Simulation summary

SnCo₁₀B₃ in Fm3̄m was studied in r2SCAN meta-GGA, where its calculated band gap E_g equals 0.00 eV. Within HSE06 hybrid DFT, MoNaCsS₄ in P2₁/m is found to have a calculated band gap E_g of 2.16 eV. CoKRb₂H₆ in Fm3̄m was studied in HSE06 hybrid DFT, where its calculated band gap E_g equals 4.40 eV. Cs₂LiLaB₂O₆ in Pbcm was studied in HSE06 hybrid DFT, where its calculated band gap E_g equals 6.09 eV. Within HSE06 hybrid DFT, Tb₂GeNbN₅ in Cmc2₁ (remark: 4f levels left out) is found to have a calculated band gap E_g of 1.04 eV. Within HSE06 hybrid DFT, Ni₂BiYO₆ in R3 is found to have a calculated band gap E_g of 2.25 eV. Ta₂La₂CaN₆ in I4/mmm was studied in HSE06 hybrid DFT, where its calculated band gap E_g equals 0.77 eV. Ta₃YO₉ in P1 was studied in HSE06 hybrid DFT, where its calculated band gap E_g equals 4.54 eV. Within HSE06 hybrid DFT, CaB₂S₄ in Pbcn is found to have a calculated band gap E_g of 3.02 eV. inverse trirutile Cr₂TeO₆ was studied in HSE06 hybrid DFT, where its calculated band gap E_g equals 3.49 eV. Within HSE06 hybrid DFT, Y₄Se₇S in P1 is found to have a calculated band gap E_g of 0.43 eV. Within HSE06 hybrid DFT, Mo3SeBr7 in P3m1 is found to have a calculated band gap E_g of 2.06 eV.